We ran MS-B86bl on SnBiSe3 in P21/m and found that its electronic density of states near the Fermi level (within about 0.4 eV) is 0.397 states/eV per atom.

When Ca2SiGeO6 in Fm-3m (periodic 1/1 multilayer) is calculated with DFT-PBEsol, the K_0 is 211 GPa.

When SrGeO3 in Pm-3m is calculated with WC, the electronic density of states near the Fermi level (within about 0.4 eV) is 0.116 states/eV per atom.

We ran DFT-PBEsol on Pd2Pt2NiCu3 in P4/mmm (periodic 2/2 multilayer) and found that its net spin moment is 0.19 Bohr magnetons per atom.

We ran revTPSS on TaNbCr4 in F-43m (remark: doubtful: it includes the strain energy of another functional's geometry) and found that its formation energy from the elements is -0.05 eV atom⁻¹.

When Sr2LiAgIn4Sn2 in Aem2 (2 + 2 superlattice) is calculated with PET-OMat-S (machine-learned potential), the formation energy from the elements is -0.38 eV atom⁻¹.

When SnO (P4/nmm) is measured, the band gap is 0.7 eV. We ran HSE12s on alpha-SnO and found that its theoretical electronic band gap is 0.16 eV.

We ran PET-OMat-S (machine-learned potential) on NbSnAs in P4/nmm and found that its formation energy from the elements is -0.10 eV atom⁻¹.

When ScGa2 in P6/mmm is calculated with RPA@r2SCAN, the formation energy from the elements is -0.55 eV atom⁻¹.

We ran MS-PBEl on KCuC2 in P42/mmc and found that its formation energy from the elements is 0.26 eV atom⁻¹.

We ran PBE0@PBE on La2C2N4BrCl in Pm (periodic 1/1 multilayer) and found that its theoretical electronic band gap is 6.08 eV.

We ran DFT-PBEsol on LaSmMn2Ga2 in P4mm (periodic 1/1 multilayer) and found that its ρ_calc is 7.215 g cm⁻³, its nearest-neighbor distance averaged over all atoms is 2.702 Å, its lattice parameter a is 4.210 Å, its c is 6.993 Å, its average distance d_avg from Sm to the 9 nearest atoms is 3.157 Å and its average distance d_avg from La to the 9 nearest atoms is 3.152 Å.

We ran DFT-r2SCAN on Pb3SnS4 in Pmm2 and found that its formation energy from the elements is -0.61 eV atom⁻¹.

When ZrNbMo2Ge2 in Pmn21 is calculated with DFT-HSE06, the average volume per atom is 16.6 Å^3/atom.

We ran DFT (LDA) on Sr2Mg4CuAu in Amm2 (1 + 1 superlattice) and found that its electronic density of states near the Fermi level (within about 0.4 eV) is 0.547 states/eV per atom.

When SnSeS in I212121 (periodic 1/1 multilayer) is calculated with DFT-r2SCAN (remark: doubtful: two programs disagree under PBEsol), the average volume per atom is 30.7 Å^3/atom.